Calculated properties

## Si (space group Fd-3m), under a constant hydrostatic tension of 2 GPa, in tension along [100], other stresses relaxed, stress and strain counted from the hydrostatic state
DFT-r2SCAN results
d(Si–Si) (most elongated Si–Si bond, tensile strain ε = 27.5%): 2.560 Å
d(Si–Si) (most elongated Si–Si bond, tensile strain ε = 30%): 2.576 Å
d(Si–Si) (most elongated Si–Si bond, tensile strain ε = 32.5%): 2.584 Å